First-principles data

Compound & Symmetry & Case & Theory & Remark & Result \\
\hline
ordered Mo$_{0.5}$W$_{0.5}$S$_{1.75}$Te$_{0.25}$ & P3m1, trigonal & - & r2SCAN+D3(BJ) & - & electron band mass 0.42 m_0 \\
Ba$_{2}$SnTe$_{3}$ & C2/c, monoclinic & +0.75% equibiaxial strain in (001) & DFT-PBEsol & - & cell volume per atom 39.5 Å3/atom \\
ordered W$_{0.5}$Mo$_{0.5}$Se$_{0.25}$Te$_{1.75}$ & Cm, monoclinic & (100) biaxial strain, ε$_{∥}$ = +2%, ε$_{⊥}$ = 0 & hybrid DFT (HSE06) & - & calculated lowest direct band-gap energy E$_{dir}$ 1.091 eV \\
CaMg$_{3}$La$_{2}$Ni$_{4}$ & C222, orthorhombic & - & MACE-MPA-0 (machine-learned potential) & without LO-TO splitting & maximum zone-center phonon frequency (no LO-TO splitting) 290 1/cm \\
Ta$_{4}$FeCu$_{3}$ & P4/mmm, tetragonal & using the Zr$_{4}$FeCu$_{3}$ cell parameters & DFT (r2SCAN) & - & transverse sound velocity v$_{t}$ of the polycrystalline aggregate 1.188 km/s; Debye temperature from elastic constants 155.6 K \\
K2NiF4-type Ca2GeO4 & I4/mmm & -0.75% biaxial strain in the (001) plane & DFT (LDA) & - & electron band mass 0.46 m_0 \\
ZrSi$_{4}$C$_{5}$ & R3m, rhombohedral & - & DFT-PBEsol & without LO-TO splitting & maximum zone-center phonon frequency (no LO-TO splitting) 901 1/cm \\
PtNO2F6 & Cmmm & at 6 GPa & r2SCAN+D3(BJ) & - & cell volume per atom 10.9 Å3/atom \\